Compound	Case	Method	HfCl2O2 exit angle relative to the normal as it clears the surface [degrees]	Tangential translational energy of the HfCl2O2 fragment as it breaks free of the surface [eV]	ro-vibrational KE of HfCl2O2 upon detachment from the surface [eV]	Slab kinetic energy as HfCl2O2 clears the surface [eV]	max. displacement in the slab as the HfCl2O2 group gets clear [Å]
hydroxylated monoclinic HfO2(-111), with 2.3 terminal OH and 2.3 bridging OH per nm², then modified (OH replaced by Cl: 3.1 per nm²)	recoil ejection of HfCl from the surface, kick along the outward normal to the group HfCl as a whole with ligands that it shared with its neighbours, which has 6 Hf-O, 1 Hf-Cl and 1 Cl-Hf bonds to the surface and whose Hf lies 2.51 Å below the highest atom, 1.31 nm² cell at 0 K, one trajectory after a recoil of 24.47 eV	r²SCAN molecular dynamics	7	0.06	1.28	2.81	1.55